| Formula | Symmetry | Functional | Remark | Energy relative to the R3m phase [meV/atom] |
|---|---|---|---|---|
| GaS | P63/mmc | DFT-LDA | doubtful: it includes the strain energy of another functional's geometry | 237.2 |
| ε-InSe | P-6m2 | PET-MAD-S 1.6 (machine-learned potential) | doubtful: it includes the strain energy of another functional's geometry | -0.10 |